- Lu3SiSe2 (Immm), (001) surface: DFT-r2SCAN γ_surf 0.8 J/m²
- Tl2Sb2O(AsO4)2 (P21/c): DFT-r2SCAN E_f -1.3 eV/atom